r²SCAN+U run on alpha-Cu3V2O8 (P-1) finished: net magnetic moment μ = 0.00 μ_B/atom
r²SCAN+D4 run on ZrGeTe3 (Pnma) finished: net magnetic moment μ = 0.00 μ_B/atom